Computed values

Calculations on the (0 1 0) monoclinic InGa2P2As surface (space group Cm, No. 8) (6.0-Å-thick slab) with PBEsol yield a specific surface energy of 0.77 J/m^2.

With PBE, we obtain for the (1 1 0) rock-salt ZnO surface (6.1-Å-thick slab) an ionization potential (IP) of 5.25 eV. In the lab, ZnO (P63mc) shows an ionisation energy of 8 eV (approximate).

Calculations on a freestanding sheet of monoclinic Ge2SeTe (space group P2_1/m, No. 11) (thickness of 2 layers) with LDA (remark: doubtful: the cells may differ in a second way, such as a distortion that only some of them made, so their differences needn't come from the stated change) yield an E_vac − E_CBM of 4.01 eV.

With r2SCAN, we obtain for a neutral Ti-on-Hf antisite in HfZrTiN3 (space group P3m1) (24-atom cell, from the pure elements) (remark: doubtful) an E_form of 0.05 eV.

With PBE, we obtain for the (1 1 0) cubic Ba3Sr surface (space group Fm-3m, No. 225) (10.3-Å-thick slab) a work function φ of 2.44 eV.

Calculations on monoclinic SnHfGe2O8 (space group P2, No. 3) with PBEsol yield an average volume per atom of 10.6 Å3/atom.

With PBEsol, we obtain for indium on the magnesium site (InMg) in rhombohedral MgSnAs2 (space group R3m, No. 160) (on 1 of 7 sublattice sites) a substitutional energy of 0.32 eV.

Calculations on InSnO3I (space group Pmmm) with SevenNet-0 (machine-learned potential) yield an average volume per atom of 17.8 Å3/atom.

Calculations on alpha-Fe with PBEsol yield a density of states N(E) averaged over approximately E_F ± 0.4 eV of 0.927 states/eV per atom, a spin polarisation near the Fermi level of 34.28 % and a maximum local spin moment of 2.093 μ_B. As measured, it has an ordered moment of 2.18 μB (for Fe, spin moment, 3d plus 4s, neutron diffraction).

With PBE, we obtain for rhombohedral Hf2ZnHgO6 (space group R3, No. 146) (remark: doubtful: the cell and its end members may not have kept one structure) a formation energy referenced to the R32 phases of HfZnO3 and HfHgO3 of -11.78 meV per atom.

With PBE, we obtain for monoclinic GeO2 (space group C2/m, No. 12) a unit cell dimension a of 11.33 Å, a b-axis lattice constant of 3.738 Å and a length of lattice vector c of 6.644 Å.

Calculations on the (1 0 0) orthorhombic BaSi surface (space group Cmcm, No. 63) (4.9-Å-thick slab) with r2SCAN yield a density of states N(E) averaged over approximately E_F ± 0.2 eV of 1.111 states/eV per atom.

Calculations on the (1 1 0) rock-salt LaSe surface (space group Fm-3m, No. 225) (8.5-Å-thick slab) with LDA yield a specific surface energy of 1.11 J/m^2.

Calculations on a neutral monovacancy (VAg) in fcc Ag (simulation box of 27 atoms) with PBEsol yield a density of states N(E) averaged over approximately E_F ± 0.4 eV of 0.250 states/eV per atom.

With PBE, we obtain for orthorhombic Ag6LiInS4 (space group I222, No. 23) an orientationally averaged effective hole mass (harmonic average) of 1.091 mₑ.

Calculations on AlGa7P7Sb (space group Cm) with LDA (remark: doubtful: it includes the strain energy of another functional's geometry) yield a formation energy referenced to the Cm phases of Ga8P7Sb and Al8P7Sb of 4.331 meV per atom.